Computed values

MnFe₂Al₄ (No. 166), at 15 GPa by DFT-PBEsol (remark: doubtful) -> theoretical bandgap energy 0.00 eV
PdAl₂ (No. 225), -0.5% biaxial strain in the (110) plane by r²SCAN-L -> volume per atom 17.1 Å³/atom
InGe2Te3 (Immm) by PET-OMat-S (machine-learned potential) -> compression modulus 49 GPa
CaSn2ZnO4 (Imm2) by vdW-DF-cx (remark: doubtful: it relaxed to a cell whose proportions differ from the given one's by over 8%) -> mh* (harmonic average over directions) 0.444 m₀